First-principles data

crystal  symmetry  method  bulk modulus B0 [GPa]
WMnGaC  P6̄m2, hexagonal  PET-OMat-S (machine-learned potential)  184